DFT results

Compound & Space group & System & Method & Remark & Result \\
\hline
AlNO₄ & P3₁21, trigonal & shear strain of +1.5% between the [0001] and [11̄00] directions & PBEsol & - & E(ε) − E(0) 0.277 meV per atom; τ_shear 0.608 GPa \\
alpha-GaN & - & (112̄0) in-plane biaxial strain of +1.2% & WC & doubtful: it includes the strain energy of another functional's geometry & E(ε) − E(0) 11.12 meV per atom \\
Hf₃SiO₈ & C2/m, monoclinic & (010) in-plane biaxial strain of -1% & MACE-MPA-0 (machine-learned potential) & - & E(ε) − E(0) 2.454 meV per atom; average in-plane stress (σxx + σyy)/2 (tensile > 0) -3.507 GPa \\
ordered In₀.₅Al₀.₅N & I4̄2d, tetragonal & (001) in-plane biaxial strain of +2.4% & PBEsol & - & E(ε) − E(0) 8.321 meV per atom; average in-plane stress (σxx + σyy)/2 (tensile > 0) 4.312 GPa \\
Heusler MnPd2Sb & Fm-3m & +1.6% uniaxial strain along [001], other dimensions held & MACE-MPA-0 (machine-learned potential) & - & E(ε) − E(0) 1.704 meV per atom; stress along the uniaxial loading direction (positive for tension) 1.986 GPa \\
ZnS & P3m1, trigonal & (0001) in-plane biaxial strain of -2% & PBEsol & - & E(ε) − E(0) 8.304 meV per atom; average in-plane stress (σxx + σyy)/2 (tensile > 0) -3.321 GPa \\
Cu₂Ni₂Co & R3m, rhombohedral & (0001) in-plane biaxial strain of -0.75% & MACE-MPA-0 (machine-learned potential) & - & E(ε) − E(0) 1.518 meV per atom; average in-plane stress (σxx + σyy)/2 (tensile > 0) -2.932 GPa \\
NaGe₅ & P4̄2₁m, tetragonal & uniaxial strain ε = +1% along [110] & PBEsol & doubtful & E(ε) − E(0) 0.799 meV per atom \\
Ga2PAs & Cm & -1% biaxial strain in the (100) plane & MACE-MPA-0 (machine-learned potential) & - & E(ε) − E(0) 2.142 meV per atom; average in-plane stress (σxx + σyy)/2 (tensile > 0) -1.555 GPa \\
AlZr₂ & I4/mcm, tetragonal & (001) in-plane biaxial strain of -1% & EAM (force field) & doubtful: it relaxed to a cell whose proportions differ from the given one's by over 8% & E(ε) − E(0) 1.216 meV per atom; average in-plane stress (σxx + σyy)/2 (tensile > 0) -0.916 GPa \\
SiO₂ & Ima2, orthorhombic & (100) in-plane biaxial strain of +2.25% & PBEsol & - & E(ε) − E(0) 1.507 meV per atom; average in-plane stress (σxx + σyy)/2 (tensile > 0) 0.604 GPa \\
Al₂Cu₄Ni & R3m, rhombohedral & (0001) in-plane biaxial strain of +0.75% & PET-OMat-S (machine-learned potential) & - & E(ε) − E(0) 0.984 meV per atom; average in-plane stress (σxx + σyy)/2 (tensile > 0) 1.663 GPa \\